Calculated properties

formula & system & theory & remark & result \\
\hline
HCl(a) → Cl(a) + H(a) dissociation step on the Al-terminated Al$_3$Ta(110) facet & - & rev-vdW-DF2 & not checked against measurements & reaction energy (each species adsorbed separately) -1.28 eV \\
dissociation of adsorbed CH$_3$C into adsorbed CH$_3$ and C on Si/Ti-terminated C54 TiSi$_2$(131) (a < b < c setting) & - & rev-vdW-DF2 & not checked against measurements; the surface itself rearranges & reaction energy (each species adsorbed separately) 0.58 eV \\
H-terminated Ru(0001) with one H atom in every fcc hollow & reaction aniline → NHPh* + H* (by N-H scission), 1.01 nm² supercell & optB88-vdW//r2SCAN+rVV10 & not checked against measurements & reaction energy (from the separated reactants to the adsorbed products) 1.05 eV \\
a-Al$_2$O$_3$ (7.2 OH/nm²) & reaction CH3S* + H* → MeSH at a full inhibitor layer of methanethiol (bound by MeSH + OH* → CH3S* + H2O; 4.5 per nm²), 1.11 nm² supercell & r2SCAN+rVV10 & this method missed its lab check on layers' densities and losses; one patch of a glass that a learned potential made; the slab has a lower form & reaction energy (to the adsorbed products) 0.78 eV; reaction energy (to the separated products) 1.87 eV; desorption energy of the gaseous product 1.09 eV \\
clean Si(001)-(2×1) with one subsurface Sb atom just below the reaction site & reaction AsH3(g) → AsH2* + H* (dissociative adsorption) at the two atoms of one dimer (bare Si and bare Si), 2.36 nm² surface cell & rev-vdW-DF2//r2SCAN+rVV10 & not checked against measurements & reaction energy (from the separated reactants to the product) -2.06 eV; reaction energy (from the separated reactants to the product, at the best site found) -2.17 eV \\
elementary step OBO* + * → BO* + O* on Rh(211) & - & RPBE//rev-vdW-DF2 & not checked against measurements & reaction energy (each species adsorbed separately) 0.20 eV \\
the reaction PFO* → PO* + F* on Mo(110) & - & r2SCAN+rVV10//rev-vdW-DF2 & not checked against measurements & reaction energy (each species adsorbed separately) -0.76 eV \\
a-HfO$_2$ (6.7 OH/nm²) & reaction C6H5S* + H2O → PhSH + OH* at a full inhibitor layer of benzenethiol (bound by PhSH + OH* → C6H5S* + H2O; 4.2 per nm²), 1.19 nm² supercell & r2SCAN+rVV10 & this method missed its lab check on layers' densities and losses; one patch of a glass that a learned potential made & reaction energy (from the separated reactants to the adsorbed products) -0.75 eV; reaction energy (from the separated reactants to the separated products) 0.03 eV; desorption energy of the gaseous product 0.78 eV \\
a-Si$_3$N$_4$ surface bearing 4.3 NH$_2$ groups and 4.3 NH groups per nm² & reaction NH2* + Si(OH)(OtBu)3 → C12H27O4Si* + NH3 (Si(OH)(OtBu)3 = tris(tert-butoxy)(hydroxy)silane), 1.16 nm² supercell & ωB97M-V//r2SCAN+rVV10 & not checked against measurements; its edge-sharing tetrahedra may be unusually reactive; one patch of a glass that a learned potential made; the gaseous product is hardly bound there; the slab has a lower form & reaction energy (from the separated reactants to the adsorbed products) -1.74 eV \\
reaction Al(N(CH3)2)(CH3)* → Al(N(CH3)2)* + CH3* on Al-terminated γ-TiAl(110) & - & rev-vdW-DF2 & this method puts whole depositions too far uphill & reaction energy (each species adsorbed separately) 0.86 eV \\
MoOBr$_3$(ads) → MoBr$_3$(ads) + O(ads) on tetragonal MoSi$_2$(110) (Mo/Si termination) & - & RPBE//rev-vdW-DF2 & this method puts whole depositions too far uphill & reaction energy (each species adsorbed separately) 0.29 eV \\
the reaction CHCHCHCHCH* + O* → CHCHCHCCH* + OH* on Cu(111) & - & optB88-vdW//rev-vdW-DF2 & not checked against measurements & reaction energy (each species adsorbed separately) -0.13 eV \\